[PBEsol ΔSCF on r2SCAN+rVV10 geometries] clean W(110), Si atom (in SiH; bonded to H, and to 4 W of the surface) of the adsorbed product of the step SiH2* → SiH* + H* (earlier: SiH4 dissociates at its bond to H, then the fragment gives H to the face), 0.88 nm⁻² coverage (remark: not checked against measurements; the product may have lower forms): core-level Si 2p3/2 binding-energy shift (relative to Si bonded to 4 H in gaseous SiH4, after adding the adsorbate-free surface's work function) = -3.34 eV
[RPBE] Mn on an interfacial Si site (coincidence interface, Si-terminated CoSi₂(111) / N-terminated WC-type TaN(0001)), area per solute 0.86 nm², supercell with 7:12 surface cells, rotation angle 10.9°, in-plane strains in TaN of -2.2% and -2.2% (remark: not checked against measurements; an idealized interface, with no sites tried inside the TaN; a lower structure may exist; the clean interface may be only metastable): segregation energy from a substitutional site in bulk CoSi2 (negative if bound) (most stable site) = -0.67 eV